Calculated properties

Calculations on the reaction Mo(CO)6 → Mo(CO)5* + CO on bare a-HfO2 (surface cell area 1.19 nm²) with optB88-vdW//r²SCAN+rVV10 (remark: not checked against measurements; one patch of a glass that a learned potential made) yield an E(adsorbed products) − E(separated reactants) of -0.77 eV, a reaction energy from the separated reactants to the separated products of -0.53 eV and a gaseous product desorption energy of 0.24 eV.

Calculations on the reaction Ru(EtCp)(dmpd) → Ru(dmpd)* + EtCp* (Ru(EtCp)(dmpd) = (2,4-dimethylpentadienyl)(ethylcyclopentadienyl)ruthenium) at a full inhibitor layer of butanethiol (bound by BuSH → C4H9S* + ½ H2; 6.1 per nm²), less one molecule per cell, on bare Cu(111) (1.48 nm² cell) with optB88-vdW//r²SCAN+rVV10 (remark: not checked against measurements; a surface atom is drawn up, over an unknown barrier; from a constrained structure, not a true saddle; its electronic state is in doubt) yield a ΔE_TS (vs. separated reactants) of 3.28 eV, a barrier height measured from the adsorbed state of 4.12 eV and a ΔE‡ shift of the TS level by the inhibitor (inhibited − uninhibited, best site on each) of 2.94 eV.

With transition-state theory on optB88-vdW//r²SCAN+rVV10, we obtain for the reaction MoO2Cl2 → MoO2Cl* + Cl* at a full inhibitor layer of iodoethane (bound by EtI → C2H5* + I*; 2.6 per nm²) on bare Mo(110) (1.54 nm² cell, gas at 10 Pa) (remark: not checked against measurements; a higher saddle may lie on the way; from a constrained structure, not a true saddle; the inhibitors move aside, over an unknown barrier; with estimated vibrations) a log10 of the net turnover frequency in s⁻¹ at 250 °C, neglecting competing reactions of 4.2, a log10 of the net turnover frequency in s⁻¹ at 400 °C, neglecting competing reactions of 3.7 and a log10 of the net turnover frequency in s⁻¹ at 550 °C, neglecting competing reactions of 3.1.

Calculations on the reaction WOCl4 → WOCl4* (between the inhibitors) at a full inhibitor layer of butanethiol (bound by BuSH → C4H9S* + ½ H2; 6.1 per nm²), less one molecule per cell, on clean W(110) (surface cell area 1.48 nm², p = 10 Pa) with transition-state theory on r²SCAN+rVV10 (remark: not checked against measurements; a lower path may exist; from a constrained structure, not a true saddle; its electronic state is in doubt; the adsorbed precursor is ionized, so this holds only at about one per cell; the inhibitors move aside, over an unknown barrier; the reference layer relaxed to a lower form; the top may be a constrained point on the way into the layer; with estimated vibrations) yield a log10 of the net turnover frequency in s⁻¹ at 250 °C, neglecting competing reactions of 4.1, a log10 of the net turnover frequency in s⁻¹ at 400 °C, neglecting competing reactions of 4.0 and a log10 of the net turnover frequency in s⁻¹ at 550 °C, neglecting competing reactions of 3.8.

With transition-state theory on optB88-vdW//r²SCAN+rVV10, we obtain for the reaction MoH2(C5H5)* + H2 → MoH3(C5H5)* + H* (with that H on an atom that held the fragment) on amorphous Si3N4 with 4.3 NH2 and 4.3 NH per nm², carrying the product of N-H* + MoCp2H2 → N-MoH2(C5H5)* + CpH (1.16 nm² cell, gas at 10 Pa) (remark: not checked against measurements; its edge-sharing tetrahedra may be unusually reactive; one patch of a glass that a learned potential made; the slab has a lower form) a log10 of the rate constant of the reverse reaction in s⁻¹ at 250 °C of 8.0.

Calculations on the initial uptake of Mo(CO)6 with no inhibitor on Si(110), with one H on each top Si atom versus amorphous SiO2 with 4.1 OH per nm² (precursor at 10 Pa) with transition-state theory on ωB97M-V//r²SCAN+rVV10 (no better than guessing on published processes) (remark: r2SCAN+rVV10 missed its lab check on sticking probabilities; first steps on ideal surfaces, not a film's selectivity; one patch of a glass that a learned potential made; the slab has a lower form; this approach missed its lab check on selectivity) yield a log10 of the uptake rate on Si(110):H relative to that on SiO2, 150 °C of -8.4, a log10 of the uptake rate on Si(110):H relative to that on SiO2, 250 °C of -6.6 and a log10 of the uptake rate on Si(110):H relative to that on SiO2, 350 °C of -5.3.

With transition-state theory on r²SCAN+rVV10, we obtain for the reaction BuSH → SH* + C4H9* (BuSH = butanethiol) on uncovered cubic TaN(100) in a distorted form (surface cell area 1.54 nm², p = 10 Pa) (remark: this method missed its lab check on sticking probabilities; a structure isn't fully relaxed; its electronic state is in doubt; the ideal slab's distortion is peculiar to this cell; with estimated vibrations) a log10 of the first-order pre-exponential factor for reaction of the adsorbed species in s⁻¹ at 250 °C of 13.0 and a lg(k/s⁻¹) for the reaction starting from the adsorbed state, 250 °C of 5.8.

Calculations on the reaction Si2Cl6 → Si(SiCl3)Cl2* + Cl* at a full inhibitor layer of aniline (bound by aniline → C6H6N* + ½ H2; 4.5 per nm²) on bare TiN(100) (1.78 nm² cell, gas at 10 Pa) with transition-state theory on optB88-vdW//r²SCAN+rVV10 (remark: not checked against measurements; from a constrained structure, not a true saddle; its electronic state is in doubt; the product can fall back, so it assumes a further step that takes 1 s; the top may be a constrained point on the way into the layer; with estimated vibrations) yield a log10 of the net turnover frequency in s⁻¹ at 250 °C, neglecting competing reactions of -22.2, a log10 of the net turnover frequency in s⁻¹ at 400 °C, neglecting competing reactions of -20.3 and a log10 of the net turnover frequency in s⁻¹ at 550 °C, neglecting competing reactions of -19.1.

With transition-state theory on optB88-vdW//r²SCAN+rVV10, we obtain for the reaction Ru(tmm)(CO)3 → Ru(tmm)(CO)2* + CO* (Ru(tmm)(CO)3 = tricarbonyl(trimethylenemethane)ruthenium) at a full inhibitor layer of benzoic acid (bound by PhCOOH → C7H5O2* + ½ H2; 1.9 per nm²) on bare Ru(0001) (1.57 nm² cell, gas at 10 Pa) (remark: not checked against measurements; from a constrained structure, not a true saddle; the inhibitors move aside, over an unknown barrier; the top is only an upper limit; the top may be a constrained point on the way into the layer; with estimated vibrations) a lg(k/s⁻¹) for the reaction starting from the adsorbed state, 250 °C of -5.6, a log10 of the rate constant of the reverse reaction in s⁻¹ at 250 °C of -7.0 and a log10 of the fraction of impinging molecules that react at 250 °C of -17.2.

Calculations on bis(N,N'-diisopropylacetamidinato)manganese adsorbed on amorphous SiO2 with 4.1 OH per nm² (1.45 nm² cell, gas at 10 Pa) with transition-state theory on HSE06-D3(BJ)//r²SCAN+rVV10 (remark: not checked against measurements; one patch of a glass that a learned potential made; the slab has a lower form) yield a log10 of the equilibrium fractional coverage of the molecular (non-dissociated) precursor state at 250 °C, ignoring its reactions of -0.1.

With transition-state theory on rev-vdW-DF2//r²SCAN+rVV10, we obtain for the reaction Ge-H* + HfCl4 → Ge-Cl* + HfHCl3 on Ge(100)-(2×1) with two H per dimer, one on each dimer atom (surface cell area 1.28 nm², p = 10 Pa) (remark: this method missed its lab check on sticking probabilities) a log10 of the net turnover frequency in s⁻¹ at 150 °C, neglecting competing reactions of -9.3, a log10 of the net turnover frequency in s⁻¹ at 250 °C, neglecting competing reactions of -7.0, a log10 of the net turnover frequency in s⁻¹ at 350 °C, neglecting competing reactions of -5.8 and a log10 of the net turnover frequency in s⁻¹ at 450 °C, neglecting competing reactions of -5.0.

With optB88-vdW//r²SCAN+rVV10, we obtain for the reaction N-H* + MoCl5 → N-MoCl4* + HCl on Si(100)-2×1 fully covered by H–Si–Si–NH2 dimers with the same orientation along the row (surface cell area 1.18 nm²) (remark: r2SCAN+rVV10 missed its lab check on barriers; a higher saddle may lie on the way; includes a rearrangement of the surface; the adsorbed molecule has a nearly broken bond; the saddle covers only part of the step; the saddle may be that of another motion) a barrier height measured from the adsorbed state of 0.62 eV.

Calculations on the reaction [C2H3O2]* + Mo(PhEt)2 → [C2H3O2]Mo(PhEt)* + PhEt (Mo(PhEt)2 = bis(ethylbenzene)molybdenum) at a full inhibitor layer of acetic acid (bound by AcOH + OH* → C2H3O2* + H2O; 5.4 per nm²), less one molecule per cell, on amorphous Al2O3 with 7.2 OH per nm² (1.11 nm² cell, gas at 10 Pa) with transition-state theory on optB88-vdW//r²SCAN+rVV10 (remark: not checked against measurements; a higher saddle may lie on the way; an unconfirmed saddle; one patch of a glass that a learned potential made; the reference layer relaxed to a lower form; the slab has a lower form; with estimated vibrations) yield a log10 of the fraction of impinging molecules that react at 250 °C of -11.0.

Calculations on the reaction MoO2Cl2 → MoOCl2(H)* + O* (in which the surface's Si-Ge bond parts, with what it took from the surface in brackets, with further changes of bonds) on Si0.5Ge0.5(100) with OH on the Si end and H on the Ge end of each dimer, placed on alternate sides of the row (surface cell area 1.22 nm²) with r²SCAN+rVV10 (remark: one random arrangement of the alloy; other bonds change too) yield a d_O-Si (new bond, product state) of 1.67 Å.